formula  space group  case  functional  remark  result
rhombohedral BS$_{2}$Tl  R$\bar{3}$m  -  hybrid DFT (HSE06)  -  calculated band gap 2.5 eV
tetragonal Cd$_{5}$OSe$_{4}$  I$\bar{4}$m2  -  DFT (r2SCAN)  -  B$_{0}$ 59 GPa
Al4Sb3P  I-42m  -  r2SCAN+rVV10  -  cell volume per atom 27 A^3/atom
hexagonal CdGaTb  P$\bar{6}$2m  -  DFT (r2SCAN)  -  B$_{0}$ 76 GPa
tetragonal Al$_{2}$CaN$_{4}$Si  I$\bar{4}$2m  -  DFT (r2SCAN)  -  κ$_{ph}$,a (300 K, r2SCAN BTE) 43.43 W/m-K; b-axis κ$_{l}$ at T = 300 K obtained by solving the BTE with the r²SCAN functional 43.43 W/m-K; phonon thermal conductivity along the c axis at 300 K from r2SCAN Boltzmann transport calculations 31.19 W/m-K; mean free path above which phonons carry half of the heat at 300 K (Boltzmann transport, r²SCAN) 100.2 nm; mean κ$_{lat}$ at 300 K with no phonon–isotope scattering (r2SCAN phonon BTE) 40.03 W/m-K; proportion of heat-carrying phonon scattering due to four-phonon interactions in an r2SCAN BTE calculation at 300 K 6.8 %
rhombohedral C$_{4}$CaMg$_{3}$O$_{12}$  R$\bar{3}$  -  DFT (r2SCAN)  -  ε(0) 7
orthorhombic CdCu$_{2}$Se$_{4}$Si  Pmn2$_{1}$  gap: own, wavelength: 589, thickness: 500  r2SCAN with independent particles and r2SCANh's gap  -  polarization anisotropy of the absorption onset 0.15 eV; absorption coefficient at 589 nm 3.83 per μm; maximum theoretical power conversion efficiency (PCE) of a solar absorber layer 500 nm thick 27.6 %; independent-particle electronic dielectric constant 7.34
orthorhombic AgAsMoO$_{6}$  P2$_{1}$2$_{1}$2$_{1}$  -  DFT (r2SCAN)  -  B$_{0}$ 39 GPa
chalcopyrite AgGaS2  I-42d  -  phonons at Γ and the response to a field (r2SCAN)  -  total (electronic + ionic) dielectric constant passed to AMSET 9.0; effective polar optical phonon energy 37 meV
ScMg2Rh3  P-3m1  -  DFT (r2SCAN)  -  electrical resistivity due to phonon scattering at 300 K along the least resistive direction 4.21 μΩ cm
tetragonal Co$_{4}$Sc$_{5}$Zr  P4/mmm  -  Meep, on r2SCAN  -  photomask dense-line image contrast 93.2 %; mask's best-focus shift between two pitches 13.8 nm
rhombohedral Cl$_{3}$CuMn  R$\bar{3}$  -  r2SCAN+U+rVV10  -  shear modulus G 13 GPa; Young's modulus (Y) 33 GPa
tetragonal Cd$_{2}$P$_{4}$SiSn  I$\bar{4}$  -  G0W0 from r2SCAN, with spin-orbit coupling where it matters, averaged at 300 K, over all directions  -  average electron effective mass m$_{e}$* from G0W0 0.159 m₀
SmSbO4  P21/c  -  r2SCANh  4f levels left out  calculated smallest direct gap 4.25 eV
ThPtSn  F-43m  -  an optimally tuned hybrid (PBE-based, with a spin-orbit correction)  -  calculated E$_{g}$,dir − E$_{g}$,fund (OT hybrid functional) 0.18 eV
hexagonal CaGaGe  P6$_{3}$/mmc  -  DFT (r2SCAN)  -  minimum over directions of the r2SCAN phonon-limited resistivity ρ at 300 K 72.95 μΩ cm
Co5SiB2  I4/mcm  -  DFT (r2SCAN)  -  formation enthalpy -0.3 eV/atom
triclinic Mg$_{8}$O$_{16}$V$_{5}$  P$\bar{1}$  -  r2SCAN+U  -  cell volume per atom 10 A^3/atom
stannite-type CuGaS$_{4}$Zn$_{2}$  -  -  r2SCANh, of the electrons alone, at long wavelengths  -  Δn 0.018; refractive index (RI) 2.412
tetragonal AlNaS$_{2}$  I$\bar{4}$2d  -  HSE06 with spin-orbit coupling where it matters, averaged at 300 K, over all directions  -  average hole effective mass (HSE06) 1.36 m₀
tetragonal MgMnTe$_{2}$  P$\bar{4}$m2  -  DFT (r2SCAN)  -  shear modulus G 13 GPa; Young's modulus (Y) 35 GPa
orthorhombic CePbZr$_{2}$  Cmcm  -  DFT (r2SCAN)  -  shear modulus G 35 GPa; Young's modulus (Y) 89 GPa
rhombohedral Al$_{4}$Co$_{5}$Mn  R$\bar{3}$m  -  DFT (r2SCAN)  -  ρ 6.68 g cm⁻³; energy relative to the most stable decomposition products 13 meV/atom; crystal binding energy relative to isolated atoms 4.57 eV/atom; density of states at the Fermi energy 0.46 per eV per atom
orthorhombic Ga$_{4}$Mg$_{2}$Sm  Immm  (015)-oriented surface  DFT (r2SCAN)  -  E$_{vac}$ − E$_{F}$ 3.9 eV
Mn(SeO3)2  P21/c  -  r2SCAN+U  -  magnetization M 0.3 μ_B/atom
rhombohedral N$_{2}$Nb$_{3}$  R$\bar{3}$c  temperature: 300, mass of: N, mass: 56.0  Boltzmann equation in r2SCAN+rVV10, with N's mass set to 56  without scattering by electrons; metallic, and in good metals electrons carry most of the heat; the lattice part leaves out scattering by electrons, so may be too high  directionally averaged κ$_{L}$ at 300 K from the r2SCAN phonon BTE with one element's mass altered 30.20 W/m-K; r2SCAN Boltzmann-transport lattice thermal conductivity κ$_{l}$ along the best-conducting direction at 300 K after mass substitution on one element 32.51 W/m-K; lattice thermal conductivity along the least conductive direction at 300 K (BTE, r2SCAN, one element's atomic mass modified) 29.04 W/m-K; r2SCAN-BTE phonon thermal conductivity anisotropy factor (highest/lowest direction) at 300 K after changing the atomic mass of one element 1.12; direction-averaged κ$_{L}$ at 300 K without isotope scattering (r2SCAN phonon BTE, modified atomic mass for one element) 30.25 W/m-K; BTE-calculated LTC along the a axis at 300 K using r2SCAN with one element assigned a different mass 29.04 W/m-K
tetragonal SbSn$_{5}$Te$_{4}$  I4/mmm  -  DFT (r2SCAN)  -  root-mean-square Fermi speed ⟨v_F²⟩^(1/2) 6.83 10⁵ m/s; ω$_{p}$,a 3.38 eV; plasma frequency for light polarized along b 3.38 eV; c-axis plasma frequency 2.29 eV
monoclinic AsSc$_{2}$Se  C2/m  -  DFT (r2SCAN)  -  B$_{0}$ 89 GPa
monoclinic AsNa  P2$_{1}$/c  -  ensemble Monte Carlo (on r2SCAN's valleys corrected by HSE06)  with couplings borrowed from higher states  (v$_{peak}$ − v$_{d}$(2E_peak))/v$_{peak}$ for electrons 15 %; peak electron drift velocity 0.65 10⁷ cm/s; field E at which electron v$_{d}$ reaches 90% of v$_{max}$ 42 kV/cm; electron mobility parallel to the electric field (Monte Carlo) 210 cm² V⁻¹ s⁻¹; average electron energy at 100 kV/cm 0.204 eV; average electron transit velocity for the first 50 nm traveled in a 100 kV/cm field 0.80 10⁷ cm/s
SrPbGeO4  P212121  -  r2SCAN with independent particles and HSE06's gap, at 589 nm  -  birefringence at 589 nm (if below the direct band gap) 0.019; n at 589 nm (for ħω < direct E$_{g}$) 2.01
tetragonal Pd$_{4}$Si$_{2}$Sr  P4$_{2}$/mnm  -  DFT (r2SCAN)  -  electrical resistivity due to phonon scattering at 300 K along the least resistive direction 18.75 μΩ cm
orthorhombic CaPRh  Pnma  -  r2SCAN+rVV10  -  B$_{0}$ 87 GPa